At the DFT (r2SCAN) level, ScV3B8 (P6/mmm) shows a width of the hyperbolic frequency range of 0.00 eV and an average interband contribution to Im(ε) in the 800–2500 nm range of 41.